Q: What does HSEsol give for the silver magnesium aluminum telluride AgMg₂AlTe₄ (space group I-42m, #121)?
A: The calculated minimum direct band gap is 2.63 eV, the calculated band gap including spin-orbit coupling is 2.39 eV, the volumetric mass density is 4.58 g/cc and the energy relative to the most stable decomposition products is 5 meV/atom.

Task: estimate the r2SCAN+rVV10 result for a neutral selenium monovacancy in ordered GeTe₀.₇₅Se₀.₂₅ (space group P2/c, #13).
Answer: ΔM_tot per vacancy 0.00 μ_B

Q: What does r2SCAN+rVV10 give for HfZr₃BN₃ (space group Pm-3m, #221)?
A: The magnetic moment per atom is 0.00 Bohr magnetons per atom.

Task: estimate the r²SCAN result for the (110) surface of K3AsSe3 (space group P213).
Answer: surface energy 0.24 J/m²

Task: estimate the G₀W₀@r2SCAN result for Sr₂Zn₃As₂O₂ (space group I4/mmm, #139).
Answer: calculated E_g^G₀W₀ 1.71 eV

Task: estimate the r2SCAN+rVV10 result for the platinum selenide PtSe₂ (space group R-3m, #166).
Answer: magnetic moment per atom 0.00 Bohr magnetons per atom

Q: What does r2SCAN, of the electrons alone, at long wavelengths give for dehydroxylated pyrophyllite (Al₂Si₄O₁₁) (space group P-1, #2)?
A: The refractive index n is 1.539 and the Δn is 0.027.

Q: What does HSE give for the strontium gold oxide Sr₅Au₂O₈ (space group I4/mmm, #139)?
A: The calculated minimum direct band gap is 2.98 eV and the calculated band gap including spin-orbit coupling is 2.96 eV.

Task: estimate the r2SCAN+rVV10 result for Ag₂CuAsTe₄ (space group I-4, #82).
Answer: average volume per atom 29.2 Å³/atom

Task: estimate the r²SCAN result for the neodymium cobalt germanide NdCo₂Ge₂ (space group I4/mmm, #139) (remark: 4f moments left out).
Answer: largest atom-resolved magnetic moment 1.08 μ_B, saturation magnetisation μ_0M_s 0.00 T, magnitude of the spin polarization at the Fermi level 0.00 % and min(E_non-FM) − E_FM -32 meV per magnetic atom

Task: estimate the r²SCAN result for the cobalt tin silicide Co₇SnSi₁₆ (space group Fm-3m, #225).
Answer: average volume per atom 13.4 Å³/atom

Q: What does HSE06, as a correction to r2SCAN+rVV10 give for a rock-salt CrN(1 0 0) slab (space group Fm-3m, #225) (remark: the crystal distorts in a learned potential)?
A: The HSE06 depth of the valence band maximum below the vacuum level is 4.54 eV and the depth of the HSE06 conduction band edge below the vacuum level at the most stable surface is 3.07 eV.

Q: What does DFT-LDA give for the zinc beryllium selenide Zn₃BeSe₄ (space group P-43m, #215)?
A: The G is 36 GPa and the Young's modulus E is 92 GPa.

Q: What does a fit to the RPA's screening (on r2SCAN's bands) give for Mg4Sb2O9 (space group P-3c1)?
A: The inverse screening radius is 1.43 Å⁻¹.

Task: estimate the r²SCAN result for the lithium iridium oxide LiIrO₃ (space group Cmcm, #63) (no spin).
Answer: formation energy from the elements -1.19 eV atom⁻¹

Q: What does r²SCAN give for ordered PbCu₂Hg₀.₆Zn₀.₄S₄ (space group C2, #5)?
A: The volumetric mass density is 5.86 g/cc, the energy relative to the most stable decomposition products is 85 meV/atom, the E_coh per atom is 3.27 eV atom⁻¹ and the N(E_F) is 0.23 per eV per atom.

Task: estimate the r²SCAN result for Pb3V2O8 (space group R-3m).
Answer: formation energy from the elements -2.05 eV atom⁻¹
Measurements on Pb3V2O8 (P21/c) find a formation enthalpy of -2374 kJ/mol, or -1.893 eV/atom (298 K).

Q: What does GGA-PBEsol give for hcp Hf (space group P63/mmc)?
A: The calculated band-gap energy is 0.00 eV.
In experiments on it, the band gap is 0 eV (hcp, a metal, no gap).

Q: What does r2SCAN+rVV10 give for the rubidium copper platinum selenide RbCuPtSe₅ (space group P2₁/m, #11)?
A: The average volume per atom is 25.0 Å³/atom.

Q: What does r2SCAN+rVV10 give for CuGaTeS (space group Cc)?
A: The calculated band-gap energy is 0.97 eV.

Q: What does HSE give for ZnGaAlO4 (space group Cmcm)?
A: The calculated band-gap energy is 4.09 eV.

Task: estimate the r²SCAN result for the chromium vanadium oxide CrV₂O₅ (space group C2/c, #15).
Answer: average volume per atom 10.1 Å³/atom

Q: What does r2SCAN+rVV10 give for TiTeSe (space group P3m1)?
A: The interlayer slip barrier per unit area is 2.86 meV/Å^2 and the interlayer slip barrier (harder-to-shear interface if there are two) is 2.86 meV/Å^2.

Q: What does r²SCAN give for the (101) surface of Ag2TaNbO6 (space group P4/mmm)?
A: The surface energy is 1.04 J/m².